Computed values

amorphous tin gallium zinc germanium oxide (Sn0.43Ga0.32Zn0.18Ge0.07O1.66) by r2SCAN+rVV10 (remark: a learned potential made the glass) → material density 5.953 g/cm3, tensile modulus 124 GPa, avg. CN of cations 5.12, bond length averaged over all bonds 1.990 Å, formation energy per atom -1.80 eV per atom
a-SiN0.064 (2.257 g/cm3) by r2SCAN+rVV10 (remark: a learned potential made the glass) → tensile modulus 115 GPa, bond length averaged over all bonds 2.317 Å, formation energy per atom 0.175 eV per atom, calculated pressure -2.0 GPa